Calculated properties

compound & space group & case & functional & remark & result & experimental value \\
\hline
AlCu$_2$Ta & #123 & - & r2SCAN meta-GGA & - & density 10.12 g/cm³; mean distance to the nearest neighbour 2.575 Å; lattice constant a 2.867 Å; lattice constant c 6.691 Å; mean distance from the Ta site to its 12 nearest neighbours 2.786 Å & - \\
Mo$_5$AlTiTa & #107 & - & r2SCAN meta-GGA & - & density 9.636 g/cm³; mean distance to the nearest neighbour 2.724 Å; lattice constant a 4.446 Å; lattice constant c 12.82 Å; mean distance from the Al site to its 8 nearest neighbours 2.766 Å & - \\
Sn$_2$NbZrTe$_8$ & #6 & - & r2SCAN+D3(BJ) & - & density 6.324 g/cm³; mean distance to the nearest neighbour 2.857 Å; lattice constant a 7.345 Å; lattice constant b 3.884 Å; lattice constant c 13.28 Å; β of the conventional cell 90.36 ° & - \\
ordered Sn$_{0.5}$Si$_{0.5}$P & #122 & - & r2SCAN meta-GGA & - & density 4.001 g/cm³; mean distance to the nearest neighbour 2.400 Å; lattice constant a 6.551 Å; lattice constant c 8.075 Å; mean distance from the Sn site to its 4 nearest neighbours 2.857 Å & - \\
Ga2Te2ClBr & Cm & - & HSE06+D3 & - & density 4.169 g/cm³; mean distance to the nearest neighbour 2.368 Å; lattice constant a 15.22 Å; lattice constant b 4.086 Å; lattice constant c 6.547 Å; β of the conventional cell 93.89 ° & - \\
Ni$_3$CoGe$_2$ & #156 & - & DFT (PBEsol) & - & density 9.246 g/cm³; mean distance to the nearest neighbour 2.362 Å; lattice constant a 3.968 Å; lattice constant c 10.02 Å; mean distance from the Co site to its first shell of neighbours 2.508 Å & - \\
TiMoPt4Ag2 & P-4m2 & - & r2SCAN meta-GGA & - & density 14.95 g/cm³; mean distance to the nearest neighbour 2.796 Å; lattice constant a 3.959 Å; lattice constant c 8.077 Å; mean distance from the Pt site to its 12 nearest neighbours 2.818 Å & - \\
Ag$_2$Co$_3$Mo$_3$ & #25 & - & DFT (PBEsol) & - & density 10.17 g/cm³; mean distance to the nearest neighbour 2.433 Å; lattice constant a 4.788 Å; lattice constant b 4.827 Å; lattice constant c 4.806 Å; mean distance from the Ag site to its 12 nearest neighbours 2.693 Å & - \\
Al$_6$Ag$_5$ & #71 & - & r2SCAN meta-GGA & - & density 6.219 g/cm³; mean distance to the nearest neighbour 2.699 Å; lattice constant a 4.196 Å; lattice constant b 7.162 Å; lattice constant c 12.46 Å; mean distance from the Ag site to its first shell of neighbours 2.919 Å & - \\
ordered In$_{0.5}$Al$_{0.5}$Te & #62 & - & DFT (PBEsol) & - & density 5.430 g/cm³; mean distance to the nearest neighbour 2.755 Å; lattice constant a 8.220 Å; lattice constant b 4.372 Å; lattice constant c 13.51 Å; shortest distance from In to another atom 3.151 Å & - \\
CoRb$_3$H$_6$ & #225 & - & DFT (PBEsol) & - & density 3.577 g/cm³; mean distance to the nearest neighbour 1.957 Å; lattice constant a 8.419 Å; mean distance from the Co site to its 6 nearest neighbours 1.551 Å & - \\
VZrRuN$_2$ & #160 & - & r2SCAN meta-GGA & - & density 7.509 g/cm³; mean distance to the nearest neighbour 2.094 Å; lattice constant a 3.150 Å; lattice constant c 20.94 Å; mean distance from the V site to its 3 nearest neighbours 2.097 Å & - \\
cubic strontium ferrate(IV) & - & (001)-plane biaxial strain: -1% & r2SCAN meta-GGA & - & density 5.710 g/cm³; mean distance to the nearest neighbour 2.062 Å; shortest distance from Sr to its first shell of neighbours 2.684 Å; longest distance from Sr to its first shell of neighbours 2.708 Å; strain normal to the (001) plane 0.797 % & unstrained SrFeO3 (perovskite, Pm-3m): density 5.488 g/cm³ (from unit-cell volume) \\
WSn$_3$N$_6$ & #36 & - & r2SCAN meta-GGA & - & density 8.072 g/cm³; mean distance to the nearest neighbour 2.002 Å; lattice constant a 8.740 Å; lattice constant b 10.48 Å; lattice constant c 5.606 Å; mean distance from the Sn site to its 7 nearest neighbours 2.409 Å & - \\
Mn$_5$Si$_2$Al & #139 & - & DFT (PBEsol) & - & density 6.714 g/cm³; mean distance to the nearest neighbour 2.404 Å; lattice constant a 4.003 Å; lattice constant c 11.05 Å; mean distance from the Si site to its 12 nearest neighbours 2.527 Å & - \\
LuCu6Se8 & Fm-3m & - & r2SCAN meta-GGA & - & density 5.039 g/cm³; mean distance to the nearest neighbour 2.451 Å; lattice constant a 11.61 Å; mean distance from the Se site to its 3 nearest neighbours 2.422 Å & - \\
Sn$_2$Mn$_2$Sm & #139 & - & DFT (PBEsol) & not the ground state & density 7.629 g/cm³; mean distance to the nearest neighbour 2.765 Å; lattice constant a 4.286 Å; lattice constant c 11.80 Å; mean distance from the Sn site to its 5 nearest neighbours 2.672 Å & - \\
AlCoNbLi & #216 & uniaxially strained by -0.8% along [110] & HSE06 hybrid DFT & - & density 6.094 g/cm³; mean distance to the nearest neighbour 2.534 Å; shortest distance from Co to its first shell of neighbours 2.532 Å; longest distance from Co to its first shell of neighbours 2.553 Å; mean transverse strain 0.184 % & - \\
Cu$_4$Pt$_2$Ni & #160 & - & DFT (PBEsol) & - & density 13.28 g/cm³; mean distance to the nearest neighbour 2.522 Å; lattice constant a 2.639 Å; lattice constant c 43.72 Å; mean distance from the Pt site to its 12 nearest neighbours 2.692 Å & - \\
BiAsSb2S3Te3 & Pm & - & r2SCAN+D3(BJ) & - & density 5.927 g/cm³; mean distance to the nearest neighbour 2.690 Å; lattice constant a 6.883 Å; lattice constant b 3.997 Å; lattice constant c 10.51 Å; β of the conventional cell 102.8 ° & - \\
CaCl6Mn & R-3 & - & HSE06 hybrid DFT & - & density 2.591 g/cm³; mean distance to the nearest neighbour 2.342 Å; lattice constant a 6.294 Å; lattice constant c 17.24 Å; mean distance from the Mn site to its 6 nearest neighbours 2.277 Å & - \\
FeMn$_3$Ti$_4$ & #139 & ordered, space group I4/mmm, 50% unlike pairs & r2SCAN meta-GGA & - & density 6.616 g/cm³; mean distance to the nearest neighbour 2.557 Å; lattice constant a 4.184 Å; lattice constant c 23.64 Å & - \\
CrCu$_4$Te$_3$Se & #8 & - & DFT (PBEsol) & - & density 6.598 g/cm³; mean distance to the nearest neighbour 2.437 Å; lattice constant a 8.063 Å; lattice constant b 8.167 Å; lattice constant c 7.065 Å; β of the conventional cell 123.8 ° & - \\
WNi2 & I4/mmm & - & r2SCAN meta-GGA & - & density 13.70 g/cm³; mean distance to the nearest neighbour 2.504 Å; lattice constant a 3.069 Å; lattice constant c 7.754 Å; mean distance from the W site to its 10 nearest neighbours 2.546 Å & - \\
Sr3HfTiMnO9 & P3m1 & - & r2SCAN meta-GGA & - & density 6.257 g/cm³; mean distance to the nearest neighbour 2.089 Å; lattice constant a 5.558 Å; lattice constant c 6.826 Å; mean distance from the Sr site to its 12 nearest neighbours 2.783 Å & - \\
Co$_3$Ni$_2$ & #139 & - & DFT (PBEsol) & - & density 9.424 g/cm³; mean distance to the nearest neighbour 2.443 Å; lattice constant a 2.446 Å; lattice constant c 17.33 Å; mean distance from the Ni site to its 12 nearest neighbours 2.453 Å & - \\
MgTiO3 & P4mm & - & r2SCAN meta-GGA & - & density 3.221 g/cm³; mean distance to the nearest neighbour 1.878 Å; lattice constant a 3.694 Å; lattice constant c 4.539 Å; mean distance from the Ti site to its 5 nearest neighbours 1.903 Å & MgTiO3 (hexagonal, R-3): density 3.91 g/cm³ \\
ordered Ba$_{0.75}$Ca$_{0.25}$TaIr & #107 & - & r2SCAN meta-GGA & - & density 10.05 g/cm³; mean distance to the nearest neighbour 2.881 Å; lattice constant a 6.410 Å; lattice constant c 15.64 Å; mean distance from the Ca site to its 14 nearest neighbours 3.652 Å & - \\
ordered Pt$_2$AuIn$_{0.5}$Ga$_{0.5}$ & #123 & - & r2SCAN meta-GGA & - & density 17.38 g/cm³; mean distance to the nearest neighbour 2.753 Å; lattice constant a 2.949 Å; mean distance from the Au site to its 12 nearest neighbours 2.913 Å & - \\
ordered BeCd$_{0.5}$Zn$_{0.5}$Se$_2$ & #121 & - & r2SCAN meta-GGA & - & density 5.011 g/cm³; mean distance to the nearest neighbour 2.345 Å; lattice constant a 5.489 Å; lattice constant c 11.26 Å; mean distance from the Be site to its 4 nearest neighbours 2.285 Å & - \\
C$_6$H$_{18}$N$_8$O$_6$Se$_2$ & #2 & - & r2SCAN+D3(BJ) & - & density 2.070 g/cm³; mean distance to the nearest neighbour 1.119 Å; lattice constant a 6.949 Å; lattice constant b 7.146 Å; lattice constant c 7.951 Å; mean distance from the Se site to its first shell of neighbours 1.834 Å & - \\
Sn$_4$AgAuPtCo & #8 & - & DFT (PBEsol) & - & density 10.67 g/cm³; mean distance to the nearest neighbour 2.627 Å; lattice constant a 12.93 Å; lattice constant b 4.146 Å; lattice constant c 7.206 Å; β of the conventional cell 123.6 ° & - \\